DFT results

r²SCAN+rVV10 predicts that the reaction Si-H* + Mo(NMe2)4 → Si-NMe2* + MoH(NMe2)3 (Mo(NMe2)4 = tetrakis(dimethylamido)molybdenum) on silicon (100) surface, 2×1 dimer reconstruction, with one hydrogen atom on each dimer atom (1.18 nm² cell) (remark: not checked against measurements) has an overall energy change of reaction from isolated reactants to isolated products of 0.37 eV.
rev-vdW-DF2 on r²SCAN+rVV10 geometries predicts that the reaction Si-O + NH3 → Si-NH2 + H-O of one molecule with one Si-O bond in amorphous SiOCN with 11% H (modelled as Si40O40N18C10H14) (lowest found in a search over such bonds) (remark: the same calculation in r2SCAN+rVV10 missed its lab check on reaction energies; the glass is a bond-switching model) has a net reaction energy E$_{rxn}$ (reference: molecule in vacuum and empty glass matrix, negative values favorable) of -0.90 eV.
r²SCAN+rVV10 gives the ligand transfer F* + AlCl(CH3)2 → Cl* + AlF(CH3)2, which hands Cl to a top Al atom (originally bonded to 3 O and 3 F; already with 1 Cl in place of as many F) on fluorinated α-Al$_{2}$O$_{3}$ (0001) surface with an F coverage of 15.3 nm⁻² (1.37 nm² cell) (remark: not checked against measurements; a surface atom is also pulled from its site; the product has a lower form) a ΔE$_{r}$ from isolated reactants to desorbed products of 2.17 eV and a desorption energy (E$_{des}$) of the gas-phase product of 1.63 eV.
HSE06-D3(BJ)//r²SCAN+rVV10 with a ωB97M-V cluster correction predicts that the etch step (*O)3Si(OCH3) + HF(g) + H2O(g) → (*O)2SiF(OCH3) + *OH + H2O(g) (HF breaking the Si-O back bond, with H2O as the proton's relay) on α-cristobalite SiO2(101) with 4.9 single silanols per nm² (1.63 nm² cell) (remark: not checked against measurements; the product is barely a minimum) has a reaction energy before product desorption (relative to isolated reactants) of -0.17 eV.
r²SCAN+rVV10//rev-vdW-DF2 predicts that the elementary step Al(CH$_{3}$)$_{2}$Cl* + Ti(CH$_{3}$)Cl$_{3}$* → Al(CH$_{3}$)$_{2}$Cl$_{2}$* + Ti(CH$_{3}$)Cl$_{2}$* on the Al-terminated (110) surface of γ-TiAl (remark: this method puts whole depositions too far uphill; the energy of spin polarization is rev-vdW-DF2's; the slab's lower magnetic state isn't used) has a reaction energy relative to isolated adsorbed species, without coadsorbate interactions of 0.68 eV.
rev-vdW-DF2 gives the surface reaction cyclo[CCHCHCH(O)CHCH](ads) → cyclo[CCCHCH(O)CHCH](ads) + H(ads) on Ru(10$\bar{1}$5) (remark: not checked against measurements) a reaction energy relative to isolated adsorbed species, without coadsorbate interactions of -0.09 eV.
HSE06-D3(BJ)//r²SCAN+rVV10 predicts that the etch step *OH + *OH → *O + H2O(g) (H2O forming from OH and a neighbouring OH; once the site has reacted with 2 HCl) on bare wz-ZnO(10$\bar{1}$0) (1.34 nm² cell) (remark: not checked against measurements; other bonds change too; the initial surface may have a lower form) has a ΔE$_{r}$ to the separated products at the best site found of 1.94 eV.
rev-vdW-DF2//r²SCAN+rVV10 predicts that the reaction Mo(NMe2)4 → Mo(NMe2)3* + NMe2* (Mo(NMe2)4 = tetrakis(dimethylamido)molybdenum) at a full inhibitor layer of acetylacetone (enol) (bound by Hacac → C5H7O2* + ½ H2; 2.7 per nm²), less one molecule per cell, on clean W(110) (1.48 nm² cell) (remark: not checked against measurements) has a reaction energy to the adsorbed products, relative to the separated reactants of 0.10 eV.
HSE06-D3(BJ)//r²SCAN+rVV10 predicts that the reaction B (adatom) + Si (top layer) → B (top layer) + Si (adatom) (an adatom's exchange into the top layer) on clean Si$_{0.5}$Ge$_{0.5}$(001)-(2×1) with a$_{in}$-plane = a_Si (ε = −2.0%) (2.36 nm² cell) (remark: not checked against measurements; its electronic state is in doubt; one random arrangement of the alloy) has a reaction energy, E(products) − E(reactants) of -0.39 eV and a reaction energy to the product at the most stable site found of -0.67 eV.
optB88-vdW//rev-vdW-DF2 predicts that adsorbed TiHCl$_{3}$ + adsorbed H → adsorbed TiCl$_{3}$ + adsorbed H$_{2}$ on Al-terminated Al$_{3}$Ti(110) (remark: this method puts whole depositions too far uphill) has a reaction energy relative to isolated adsorbed species, without coadsorbate interactions of 0.63 eV.
RPBE//rev-vdW-DF2 predicts that the reaction SiH3OC(CH3)(CHC(CH3)(O))* → acac* + SiH3* on Co/Si-terminated CoSi(100) (acac: acetylacetonate) (remark: not checked against measurements; a lower, chelated state may have been missed) has a reaction energy relative to isolated adsorbed species, without coadsorbate interactions of 0.10 eV.
r²SCAN+rVV10//rev-vdW-DF2 gives surface decomposition of CH$_{2}$CC* to CHCC* + H* on the Al termination of Al$_{3}$Ta(110) (remark: not checked against measurements) a reaction energy relative to isolated adsorbed species, without coadsorbate interactions of -0.12 eV.
optB88-vdW//rev-vdW-DF2 predicts that Ni(CH$_{3}$C(O)CC(CH$_{3}$)O)* → Ni* + CH$_{3}$C(O)CC(CH$_{3}$)O* over the Al/Ni-terminated NiAl (110) surface (remark: this method puts whole depositions too far uphill) has a reaction energy relative to isolated adsorbed species, without coadsorbate interactions of 0.17 eV.
optB88-vdW//rev-vdW-DF2 gives the dissociation of adsorbed SiClI$_{2}$ into adsorbed SiI$_{2}$ and Cl on Si/Ti-terminated C54 TiSi$_{2}$(131) (a < b < c setting) (remark: not checked against measurements) a reaction energy relative to isolated adsorbed species, without coadsorbate interactions of -0.44 eV.
r²SCAN+rVV10 predicts that the reaction C2H3O2* + H2 → AcOH + H* at a full inhibitor layer of acetic acid (bound by AcOH + OH* → C2H3O2* + H2O; 5.6 per nm²) on Cu$_{2}$O(100) with 5.6 bridging OH/nm² (model of native copper oxide) (1.43 nm² cell) (remark: this method missed its lab check on layers' densities and losses; the reference surface relaxed to a lower form) has an overall energy change of reaction from isolated reactants to isolated products of 0.54 eV.
optB88-vdW//rev-vdW-DF2 predicts that the reaction TaF2* + H* → TaF* + HF* on Si-terminated TaSi2(10-12) (remark: this method puts whole depositions too far uphill) has a reaction energy relative to isolated adsorbed species, without coadsorbate interactions of 1.27 eV.